Simulation summary

r2SCAN+rVV10 gives Ba$_3$SrS$_4$ in Cmmm a phonon free energy at 50 K of 25 meV per atom, a phonon free energy at 100 K of 20 meV per atom, a phonon free energy at 200 K of -2 meV per atom, a phonon free energy at 298 K of -36 meV per atom, a phonon free energy at 600 K of -184 meV per atom and a phonon free energy at 1000 K of -440 meV per atom.
r2SCAN with spin–orbit coupling gives conduction electrons in ZnIn$_2$SeS$_3$ in P2/m a thermopower at 300 K for a doping level of 1e+18 cm⁻³ of -282 uV/K, a thermopower at 300 K for a doping level of 1e+19 cm⁻³ of -116 uV/K, a thermopower at 300 K for a doping level of 1e+20 cm⁻³ of -70 uV/K and a thermopower at 300 K for a doping level of 1e+21 cm⁻³ of -41 uV/K.